Simulation summary

According to SCAN, MgZn4Se5 [I-4m2] has a CBM effective mass of 0.14 m_0.